DFT results

| Compound | Symmetry | System | Method | Quadrupole coupling constant C_Q(²⁷Al) [MHz] | Site spin magnetisation (Voronoi-cell integration) [electrons] |
|---|---|---|---|---|---|
| alpha-alumina | #167 | point defect Tc_{Al}, charge +2, spin 1, about C1 symmetry, nucleus: Al with 6 O at 1.81 to 2.04 Å, 2.89 Å from the atom with the most spin | DD-PBE0 on HSE06 geometries | -3.42 | 0.003 |